Calculated properties

[r2SCAN+rVV10] Fm-3m K2S(111) on Fm-3m MnS(100): work of separation per unit area = 0.23 J/m², minimum distance across the interface d_min = 3.41 Å, dipole-induced potential shift at the interface = -0.63 eV
[r2SCAN+rVV10] ZrTe3(10-1) (P21/m)/GaN(110) (F-43m) interface (remark: this method failed a lab check: work of separation): work of separation per unit area = 0.67 J/m²